Calculated properties

crystal	system	method	remark	theoretical mean energy of the second-lowest majority-spin W d level in the gap (above the valence band edge) [eV]	theoretical bottom of the second-lowest majority-spin W d level in the gap (above the valence band edge) [eV]	theoretical top of the second-lowest majority-spin W d level in the gap (above the valence band edge) [eV]	filling of the second-lowest majority-spin W d level in the gap [%]	share on W of the second-lowest majority-spin W d level in the gap [%]
MgZnO2 (Pmc21) with W on 6.25% of the Mg sites (1.3×10²¹ cm⁻³)	ordered alloy, periodic array of neutral dopants, at the undoped r2SCAN lattice, site symmetry m, no spin-orbit coupling	TASK on r2SCAN geometries	not checked against measurements; another form is close in energy, and other methods may prefer it	2.89	2.89	2.90	100	70